Formula	Space group	Method	Heat of formation [eV atom⁻¹]
vanadium diselenide	C2/m, no. 12	r²SCAN+rVV10	-0.8
Mg14NiCrO16	Pmmm, no. 47	r²SCAN+U	-2.8